Simulation summary

At the r2SCAN+rVV10 level, the reaction Si-O + HF → Si-F + H-O of one molecule with one Si-O bond in BSG oxide with a 4:15 B-to-Si atomic ratio (simulation cell Si30B8O72) (local geometry of one site picked for a low-energy final state: 1.63 Å bond from the attacked Si (4 O ligands) to the leaving O (bound to 1 B and 1 Si, 137° apart)) (remark: this method missed its lab check on reaction energies; the glass is a bond-switching model) shows a reaction energy (from the free gas and the empty glass, negative if favourable) of -1.05 eV.
At the r2SCAN+rVV10//rev-vdW-DF2 level, the reaction Ir(Me-amd)(CO)2* + O* → Ir(Me-amd)(CO)* + CO2* on Ir(111) (Me-amd: N,N'-dimethylacetamidinate) (remark: this method puts whole depositions too far uphill) shows a reaction energy (each species adsorbed separately) of 0.47 eV.
According to r2SCAN+rVV10, the reaction [C6H6N]* + MoCl5 → Cl* + [C6H6N]MoCl4 at a full inhibitor layer of aniline (bound by aniline + OH* → C6H6N* + H2O; 2.3 per nm²), less one molecule per cell, on hydroxylated m-ZrO2(-111) with 4.5 bridging OH/nm² (1.33 nm² periodic slab model) (remark: not checked against measurements; other bonds change too) has a reaction energy (from the separated reactants to the separated products) of -0.48 eV.
At the HSE06-D3(BJ)//r2SCAN+rVV10 level, the reaction N-H* + HfCl4 → N-HfCl3* + HCl on β-Si3N4(0001) with 6.0 Si-H and 6.0 NH per nm² (1.50 nm² cell) (remark: not checked against measurements; the gaseous product is hardly bound there) shows a reaction energy (from the separated reactants to the adsorbed products) of 0.49 eV.
According to RPBE//r2SCAN+rVV10, the etch step Cl(g) → Cl (on the site's own Si), with the surface's Si-Si and Si-Si (the named bond) parted (the first reaction of Cl• near the Si-Si back bond of (*Si)2SiCl2; once the site has reacted with 1 Cl2) on mono-Cl-terminated Si(111), one Cl per top-layer Si (in-plane supercell area: 1.15 nm2) (remark: not checked against measurements; an adsorbed atom starts beneath the surface; includes the strain of a crowded layer; its electronic state is in doubt; without the halogen atom's spin-orbit coupling) has a reaction energy (from the separated reactants to the product) of -2.88 eV.
At the rev-vdW-DF2 level, Rh(CH2CHCH2)(CO)2* + H* -> Rh(CO)2* + CH3CHCH2* on Rh (211) (remark: this method puts whole depositions too far uphill) shows a reaction energy (each species adsorbed separately) of 0.05 eV.
According to optB88-vdW//rev-vdW-DF2, the reaction Mo(N(CH3)2)* → Mo* + N(CH3)2* on Si-terminated tetragonal MoSi2(112) (remark: this method puts whole depositions too far uphill) has a reaction energy (each species adsorbed separately) of 0.28 eV.
At the rev-vdW-DF2//r2SCAN+rVV10 level, the reaction Ru(EtCp)2 → C14H17Ru* + H* (by C-H scission; Ru(EtCp)2 = bis(ethylcyclopentadienyl)ruthenium) at a full inhibitor layer of 3-hexyne (bound by hexyne → C6H9* + ½ H2; 3.2 per nm²) on bare Ru(0001) (1.57 nm² cell) (remark: not checked against measurements) shows a reaction energy (from the separated reactants to the adsorbed products) of 1.02 eV.
According to rev-vdW-DF2//r2SCAN+rVV10, the reaction Mo(CO)6 → Mo(CO)5* + CO at a full inhibitor layer of trimethoxy(phenyl)silane (bound by SiPh(OMe)3 + H* → SiC8H11O2* + CH4O; 2.1 per nm²) on amorphous SiO2 with 4.1 OH per nm² (1.45 nm² cell) (remark: not checked against measurements; one patch of a glass that a learned potential made; the slab has a lower form) has a reaction energy (from the separated reactants to the adsorbed products) of 1.53 eV and a reaction energy (from the separated reactants to the separated products) of 0.92 eV.
At the optB88-vdW//rev-vdW-DF2 level, CH2CH(ads) → CH2(ads) + CH(ads) on RhSi(011) with Si termination, MnP structure type, axes b < a < c (remark: not checked against measurements) shows a reaction energy (each species adsorbed separately) of 1.06 eV.
At the r2SCAN+rVV10 level, the reaction Si-O + H2 → Si-H + H-O of one molecule with one Si-O bond in Si32P4O74 supercell representing PSG with Si/P = 8 (one bond selected for low E_product, r = 1.63 Å, θ(Si–O–Si) = 156°, nearest neighbors of attacked Si: 4 O, of leaving O: 2 Si) (remark: this method missed its lab check on reaction energies; the glass is a bond-switching model) shows a reaction energy (from the free gas and the empty glass, negative if favourable) of 0.51 eV.
According to RPBE//rev-vdW-DF2, the surface reaction MoO(OH)_ads → MoO2_ads + H_ads on single-crystal Mo(111) (remark: this method puts whole depositions too far uphill) has a reaction energy (each species adsorbed separately) of -0.58 eV.
At the r2SCAN+rVV10 level, the reaction [C2F3O2]* + HfCp(NMe2)3 → NMe2* + [C2F3O2]Hf(C5H5)(NMe2)2* (HfCp(NMe2)3 = (cyclopentadienyl)tris(dimethylamido)hafnium) at a full inhibitor layer of CF3COOH (bound by CF3COOH → C2O2F3* + ½ H2; 6.1 per nm²) on clean Cu(111) surface (1.48 nm² periodic slab model) (remark: not checked against measurements; a surface atom is drawn up, over an unknown barrier) shows a reaction energy (from the separated reactants to the adsorbed products) of 0.78 eV.
At the optB88-vdW//rev-vdW-DF2 level, the elementary step AlCl3I* + * → AlCl3* + I* on θ-CuAl2(001) with Al termination (remark: this method puts whole depositions too far uphill) shows a reaction energy (each species adsorbed separately) of -0.17 eV.
At the optB88-vdW//rev-vdW-DF2 level, the surface reaction NiHCl_ads → NiCl_ads + H_ads on single-crystal Ni(111) (remark: this method puts whole depositions too far uphill) shows a reaction energy (each species adsorbed separately) of 0.16 eV.
At the r2SCAN on r2SCAN+rVV10 geometries level, the reaction Y-O + HF → Y-F + H-O of one molecule with one Y-O bond in amorphous Y2O3 (at one 2.21 Å bond picked as typical, with the attacked Y bonded to 6 O, and the leaving O to 4 Y at angles of 94°, 106° and 132° to the bond) (remark: the same calculation in r2SCAN+rVV10 missed its lab check on reaction energies; a learned potential made the glass; other bonds change too; the search is unsure in glasses with a metal; the molecule falls apart with no barrier; the attacked bond doesn't fully break) shows a reaction energy (from the free gas and the empty glass, negative if favourable) of -0.99 eV.
According to optB88-vdW//rev-vdW-DF2, SiH2SiH2* → 2 SiH2* on Si-terminated NbSi2(10-12) (remark: not checked against measurements; an adsorbate has partly split) has a reaction energy (each species adsorbed separately) of 0.01 eV.
According to r2SCAN on r2SCAN+rVV10 geometries, the reaction Mg-O + H2O → Mg-OH + H-O of one molecule with one Mg-O bond in MgSiO3 with an amorphous structure (one representative site: d(Mg–O) = 2.35 Å, attacked Mg neighbors 6 O, leaving O neighbors 1 Si + 3 Mg, ∠Mg–O–X = 79°, 113°, 126° from this bond) (remark: the same calculation in r2SCAN+rVV10 missed its lab check on reaction energies; a learned potential made the glass; other bonds change too; the search is unsure in glasses with a metal; the molecule falls apart with no barrier) has a reaction energy (from the free gas and the empty glass, negative if favourable) of 0.47 eV.
At the RPBE//r2SCAN+rVV10 level, the reaction Ru(EtCp)2 → C14H17Ru* + H* (by C-H scission; Ru(EtCp)2 = bis(ethylcyclopentadienyl)ruthenium) on clean W(110) surface (1.13 nm² periodic slab model) (remark: not checked against measurements) shows a reaction energy (from the separated reactants to the adsorbed products) of -1.50 eV.
At the rev-vdW-DF2//r2SCAN+rVV10 level, the etch step (*Si)2(*SiH)GeH + H2O2(g) → (*Si)2GeH(OH) + *SiH(OH) (H2O2 breaking the Ge-Si dimer bond) on Si0.5Ge0.5(100)-(2×1) with one H per dimer atom (site with one Ge atom initially bonded to one H (1.54 Å) and three Si (2.40, 2.41, 2.44 Å), 1.22 nm² surface cell) (remark: not checked against measurements; one random arrangement of the alloy) shows a reaction energy (from the separated reactants to the product) of -4.38 eV.
At the r2SCAN+rVV10 level, the reaction [C2H5O]* + Ru(dmbd)(CO)3 → [C2H5O]Ru(dmbd)(CO)2* + CO (Ru(dmbd)(CO)3 = tricarbonyl(2,3-dimethylbutadiene)ruthenium) at a full inhibitor layer of ethanol (bound by EtOH → C2H5O* + ½ H2; 6.7 per nm²), less one molecule per cell, on bare TiN(100) (1.78 nm² cell) (remark: not checked against measurements) shows a reaction energy (from the separated reactants to the separated products) of 1.39 eV.
According to rev-vdW-DF2, bond scission in CH3C* yielding CH2C* + H* on Si-terminated TiSi(210) (axes chosen so that b < c < a) (remark: not checked against measurements) has a reaction energy (each species adsorbed separately) of 0.32 eV.
According to rev-vdW-DF2, Ta(C2H4)(CH3)3Cl(ads) → Ta(CH3)3Cl(ads) + C2H4(ads) on Al3Ta(110) with Al termination (remark: this method puts whole depositions too far uphill) has a reaction energy (each species adsorbed separately) of -0.56 eV.
At the rev-vdW-DF2//r2SCAN+rVV10 level, the reaction O-H* + (O)2Hf(NMe2)2* → (O)3Hf(NMe2)* + HNMe2 (later ligand exchange; following O-H* + Hf(NMe2)4 → O-Hf(NMe2)3* + HNMe2 and then O-H* + O-Hf(NMe2)3* → (O)2Hf(NMe2)2* + HNMe2; the grafted Hf is bonded to three O of the surface) on hydroxylated monoclinic HfO2(001) with 7.6 bridging OH/nm² (1.06 nm² simulation cell) (remark: not checked against measurements; may be largely strain) shows a reaction energy (to the separated products) of 0.54 eV, a reaction energy (to the adsorbed products, before desorption) of -0.53 eV and a desorption energy of the gaseous product of 1.07 eV.